Simulation summary

In4P2AsSb in P1, Te substituting for Sb, 1 in 4 by GGA-PBEsol -> lattice constant a 4.330 Å, lattice constant b 7.453 Å, lattice constant c 7.478 Å, mean distance from the doped site to its 4 nearest neighbours 2.879 Å, change in volume per atom 0.907 %
CrNb3S6 in P6_322, neutral V_Cr center, 40-atom cell by r²SCAN -> density of states within about 0.4 eV of the Fermi level 0.258 states/eV per atom, spin polarisation near the Fermi level 38.15 %, net spin moment of the cell 7.545 μB, largest spin moment on one atom 2.645 μB
ordered W0.5Mo0.5O3 in P4mm, neutral V_O center (next to 1 W), 32-atom cell by GGA-PBEsol -> largest shift of a host atom 0.436 Å
chalcopyrite ZnSnSb2, S_Sb center, 1 in 16 by LDA (remark: doubtful: it includes the strain energy of another functional's geometry) -> substitution energy -0.4 eV
B1 AlAs by rSCAN -> density of states within about 0.4 eV of the Fermi level 0.330 states/eV per atom
α-cristobalite SiO2 in P41212, (001) surface, 8.8 Å film by HSE06@PBE -> ionization potential 9.5 eV [experimental value: SiO2 (amorphous): ionisation energy 9.4 eV]
MoSiC2 in P6_3mc by PET-OMAD-S (machine-learned potential) -> lowest optical phonon at the zone centre (negative if imaginary) 64.76 cm⁻¹
Ga5P2As3 in Imm2, (100) surface, 7.9 Å film by HSE06@PBE -> electron affinity 3.8 eV
GaAl5N6 in P31m, (10-10) face, 9.4 Å film by HSE06@PBE -> electron affinity 2.6 eV
ordered In0.5GaAl0.5O3 in R3, Pb_In center, 1 in 4 by PBE+D3(BJ) -> largest spin moment on one atom 0.410 μB
Mg2SnGeO6 in R3, neutral Ge vacancy, 40-atom cell, from the pure elements by r²SCAN (remark: doubtful: it includes the strain energy of another functional's geometry) -> formation energy 11.8 eV
Nb4C3 in R-3m, (11-20) surface, 7.8 Å film by MEAM (force field) -> surface energy 2.5 J/m²
InGa3Al2N6 in P-4m2, Cd substituting for In, 1 in 4 by GGA-PBEsol -> substitution energy 1.9 eV
lonsdaleite (C) in P6_3/mmc, (10-11) face, 16.4 Å film, hydrogen-capped by optB88-vdW -> ionization potential 3.2 eV
CdO in Fm-3m by PBE+D3(BJ) (remark: doubtful) -> density of states within about 0.4 eV of the Fermi level 0.049 states/eV per atom
ordered GaSe0.5S0.5, neutral V_Ga center (next to 1 Ga and 3 S) in a sheet, 36-atom cell by GGA-PBEsol -> height between the outermost atoms 4.845 Å, mean outward shift of the defect site's first shell of neighbours -0.617 Å, largest shift of a host atom 1.356 Å